DFT results

Compound, System, Method, Remark, Quadrupole coupling C_Q of ¹⁷O [MHz]
amorphous InGaZnO4, "O atom (bonded to 2 In, 1 Ga and 1 Zn; 2.55 Å from the defect) at interstitial H (charge -1; as H on metal; nearest metals Zn at 1.7 Å, In at 1.8 Å, Zn at 2.8 Å, In at 2.8 Å and Ga at 2.9 Å)", HSE06 on r²SCAN geometries, such values missed their lab check; a learned potential made the glass; usually not the lowest form at this charge, -2.50